Within PBE+D3, a nanosheet of indium monoselenide (InSe) is found to have a conduction band minimum below the vacuum level of 4.35 eV.